* intermetallic IrRh2Zn [I-4m2]: GGA-PBEsol lowest ω_opt(Γ) (< 0 if imaginary) 161.2 cm-1
* intermetallic Sc4RhPd2Au [R-3m]: PET-OMAD-S (machine-learned potential) lowest ω_opt(Γ) (< 0 if imaginary) 53.58 cm-1
* HfPd2Cu [Pmmn]: GGA-PBEsol lowest ω_opt(Γ) (< 0 if imaginary) 95.78 cm-1
* intermetallic Mo3Co3Al2 [R32]: EAM (force field) lowest ω_opt(Γ) (< 0 if imaginary) 87.91 cm-1
* intermetallic HfZr2Zn3 [P4/mmm]: PET-OMat-S (machine-learned potential) lowest ω_opt(Γ) (< 0 if imaginary) 82.74 cm-1
* AsIn3SSe2 [Pmn2_1]: GGA-PBEsol lowest ω_opt(Γ) (< 0 if imaginary) 13.80 cm-1
* La4In2O (lanthanum indium oxide) [I4/mmm]: MACE-MPA-0 (machine-learned potential) lowest ω_opt(Γ) (< 0 if imaginary) 39.92 cm-1
* intermetallic Ba3Pd2Cu2 [C2/m]: GGA-PBEsol lowest ω_opt(Γ) (< 0 if imaginary) 53.81 cm-1
* intermetallic Sc3Ir2Cu [Cmmm]: GGA-PBEsol lowest ω_opt(Γ) (< 0 if imaginary) 48.73 cm-1
* In5AsSb4 [I-4]: MACE-MPA-0+D3(BJ) (machine-learned potential) lowest ω_opt(Γ) (< 0 if imaginary) 50.26 cm-1
* SrCuAs [P-6m2]: GGA-PBEsol lowest ω_opt(Γ) (< 0 if imaginary) 117.0 cm-1
* intermetallic Fe3Ni7 [C2/m]: PET-OMat-S (machine-learned potential) lowest ω_opt(Γ) (< 0 if imaginary) 121.2 cm-1
* CuInSTe [Cc]: PET-MAD-S 1.6 (machine-learned potential) lowest ω_opt(Γ) (< 0 if imaginary) 60.70 cm-1
* RuTlF6 (ruthenium thallium fluoride) [R-3m]: GGA-PBEsol (remark: doubtful: two programs disagree under PBEsol) lowest ω_opt(Γ) (< 0 if imaginary) -27.54 cm-1
* intermetallic Nb6Ru7 [R-3m]: SevenNet-l3i5 (machine-learned potential) lowest ω_opt(Γ) (< 0 if imaginary) -40.74 cm-1
* intermetallic VMo8 [I4/mmm]: GGA-PBEsol lowest ω_opt(Γ) (< 0 if imaginary) 148.9 cm-1